{"formula": "PbSiGe₂", "sg": "P4̄m2", "case": "boron incorporated on the silicon sublattice (BSi), 1/8 substitution", "xc": "DFT (PBEsol)", "substitution energy E_sub [eV]": 0.95}
{"formula": "Zn₂SnSiO₆", "sg": "P2₁/c", "case": "germanium incorporated on the silicon sublattice (GeSi), 1/4 substitution", "xc": "MACE-MPA-0 (machine-learned potential)", "substitution energy E_sub [eV]": 2.76}
{"formula": "LuScSi2O7", "sg": "C2", "case": "Ca substituting for Sc, 1 in 4", "xc": "r2SCAN meta-GGA", "remark": "doubtful: it includes the strain energy of another functional's geometry", "substitution energy E_sub [eV]": 4.10}
{"formula": "LaGaO3", "sg": "Imma", "case": "Ti substituting for La, 1 in 6", "xc": "DFT (PBEsol)", "substitution energy E_sub [eV]": 3.56}
{"formula": "ZnSiSb2", "sg": "R3m", "case": "Ge substituting for Si, 1 in 13", "xc": "DFT (PBE)", "remark": "doubtful: it includes the strain energy of another functional's geometry", "substitution energy E_sub [eV]": -0.29}
{"formula": "zinc tin arsenide (ZnSnAs₂)", "sg": "P4̄m2", "case": "indium incorporated on the zinc sublattice (InZn), 1/8 substitution", "xc": "DFT (PBE)", "substitution energy E_sub [eV]": 0.37}
{"formula": "CoNiSi₄", "sg": "P4/mmm", "case": "ruthenium incorporated on the cobalt sublattice (RuCo), 1/4 substitution", "xc": "MACE-MPA-0 (machine-learned potential)", "substitution energy E_sub [eV]": 0.65}
{"formula": "Al3GaN4", "sg": "Pm-3m", "case": "Zn substituting for Ga, 1 in 4", "xc": "rSCAN", "remark": "doubtful: it includes the strain energy of another functional's geometry", "substitution energy E_sub [eV]": 1.91}
{"formula": "2H-gold", "case": "silver at a substitutional site (AgAu), 1/36 substitution", "xc": "MACE-MPA-0 (machine-learned potential)", "substitution energy E_sub [eV]": -0.17}
{"formula": "MoWS₄", "sg": "P6̄m2", "case": "chlorine incorporated on the sulfur sublattice (ClS) (next to 3 W), 1/16 substitution", "xc": "DFT-LDA", "remark": "doubtful: it includes the strain energy of another functional's geometry", "substitution energy E_sub [eV]": 1.34}
{"formula": "RuCuAl12", "sg": "Amm2", "case": "Cd substituting for Al (next to 9 Al and 2 Ru), 1 in 48", "xc": "DFT (PBEsol)", "substitution energy E_sub [eV]": 0.45}
{"formula": "Os", "sg": "P63/mmc", "case": "Co substituting for Os, 1 in 36", "xc": "RPBE", "remark": "doubtful: it includes the strain energy of another functional's geometry", "substitution energy E_sub [eV]": 0.39}
{"formula": "ScAlN2", "sg": "C2/m", "case": "S substituting for N (next to 3 Al and 3 Sc), 1 in 24", "xc": "optB86b-vdW", "remark": "doubtful: it includes the strain energy of another functional's geometry", "substitution energy E_sub [eV]": 2.27}
{"formula": "Bi₃SbSe₃Te₃", "sg": "P1", "case": "titanium incorporated on the bismuth sublattice (TiBi) (site 1 of 3), 1/9 substitution", "xc": "r2SCAN+D3(BJ)", "substitution energy E_sub [eV]": -1.44}
{"formula": "BaFe₂PAs", "sg": "I4mm", "case": "potassium incorporated on the barium sublattice (KBa), 1/5 substitution", "xc": "PET-OMAD-S (machine-learned potential)", "substitution energy E_sub [eV]": 1.48}
{"formula": "zinc thiogallate (ZnGa₂S₄)", "case": "indium incorporated on the zinc sublattice (InZn) in a sheet, 1/4 substitution", "xc": "MACE-MPA-0 (machine-learned potential)", "substitution energy E_sub [eV]": -0.19}